According to DFT (r2SCAN), TmRh₃C (space group Pm-3m) has a plasma frequency of 1.79 eV, a rms Fermi velocity of 4.60 ×10⁵ m/s and a resistivity times mean free path of 86.1 ×10⁻¹⁶ Ω m².

At the DFT (r2SCAN) level, Ru₆Cu₃Sb₈ (space group P-3m1) shows a plasma frequency of 1.38 eV, a rms Fermi velocity of 1.65 ×10⁵ m/s, a resistivity times mean free path of 48.8 ×10⁻¹⁶ Ω m², a lowest plasma frequency of 1.07 eV, a highest plasma frequency of 1.84 eV and a resistivity times mean free path along best axis of 26.2 ×10⁻¹⁶ Ω m².

According to DFT (r2SCAN), YMg₂Al₆ (space group P6/mmm) has a plasma frequency of 5.99 eV, a rms Fermi velocity of 8.71 ×10⁵ m/s, a resistivity times mean free path of 12.8 ×10⁻¹⁶ Ω m², a lowest plasma frequency of 5.79 eV, a highest plasma frequency of 6.35 eV and a resistivity times mean free path along best axis of 10.9 ×10⁻¹⁶ Ω m².

According to DFT (r2SCAN), Ag₄Bi₃InS₈ (space group R-3m) has a plasma frequency of 0.78 eV, a rms Fermi velocity of 3.40 ×10⁵ m/s, a resistivity times mean free path of 318 ×10⁻¹⁶ Ω m², a lowest plasma frequency of 0.71 eV, a highest plasma frequency of 0.81 eV and a resistivity times mean free path along best axis of 292 ×10⁻¹⁶ Ω m².

According to DFT (r2SCAN), La₂IrIn₈ (space group P4/mmm) has a plasma frequency of 4.47 eV, a rms Fermi velocity of 7.18 ×10⁵ m/s, a resistivity times mean free path of 18.6 ×10⁻¹⁶ Ω m², a lowest plasma frequency of 3.09 eV, a highest plasma frequency of 5.02 eV and a resistivity times mean free path along best axis of 15.0 ×10⁻¹⁶ Ω m².

According to r²SCAN+rVV10, GeV₄Te₈ (space group F-43m) has a plasma frequency of 1.55 eV, a rms Fermi velocity of 1.43 ×10⁵ m/s, a resistivity times mean free path of 56.7 ×10⁻¹⁶ Ω m² and a spin polarisation of current of -45 %.

According to DFT (r2SCAN), La₂Ni₃In₅ (space group Cmc2₁) has a plasma frequency of 2.68 eV, a rms Fermi velocity of 3.06 ×10⁵ m/s, a resistivity times mean free path of 22.6 ×10⁻¹⁶ Ω m², a lowest plasma frequency of 1.88 eV, a highest plasma frequency of 3.78 eV and a resistivity times mean free path along best axis of 12.0 ×10⁻¹⁶ Ω m².

At the DFT (r2SCAN) level, ScTi₂Sn (space group Cmcm) shows a plasma frequency of 1.71 eV, a rms Fermi velocity of 1.86 ×10⁵ m/s, a resistivity times mean free path of 38.3 ×10⁻¹⁶ Ω m², a lowest plasma frequency of 0.91 eV, a highest plasma frequency of 2.34 eV and a resistivity times mean free path along best axis of 21.2 ×10⁻¹⁶ Ω m².

According to DFT (r2SCAN), Mg3Ni2In7 (space group Cmmm) has a plasma frequency of 6.20 eV, a rms Fermi velocity of 8.84 ×10⁵ m/s, a resistivity times mean free path of 11.9 ×10⁻¹⁶ Ω m², a lowest plasma frequency of 5.73 eV, a highest plasma frequency of 6.60 eV and a resistivity times mean free path along best axis of 10.8 ×10⁻¹⁶ Ω m².

According to DFT (r2SCAN), CaScGa₂Al₂ (space group P-3m1) has a plasma frequency of 4.15 eV, a rms Fermi velocity of 5.17 ×10⁵ m/s, a resistivity times mean free path of 16.1 ×10⁻¹⁶ Ω m², a lowest plasma frequency of 4.12 eV, a highest plasma frequency of 4.23 eV and a resistivity times mean free path along best axis of 15.2 ×10⁻¹⁶ Ω m².

According to DFT (r2SCAN), Ta₂Ru₃ (space group I4/mmm) has a plasma frequency of 2.88 eV, a rms Fermi velocity of 3.03 ×10⁵ m/s, a resistivity times mean free path of 20.8 ×10⁻¹⁶ Ω m², a lowest plasma frequency of 2.07 eV, a highest plasma frequency of 3.20 eV and a resistivity times mean free path along best axis of 16.9 ×10⁻¹⁶ Ω m².

According to DFT (r2SCAN), Hf₂MoIr (space group P4/mmm) has a plasma frequency of 5.08 eV, a rms Fermi velocity of 4.97 ×10⁵ m/s, a resistivity times mean free path of 11.0 ×10⁻¹⁶ Ω m², a lowest plasma frequency of 4.64 eV, a highest plasma frequency of 5.87 eV and a resistivity times mean free path along best axis of 8.15 ×10⁻¹⁶ Ω m².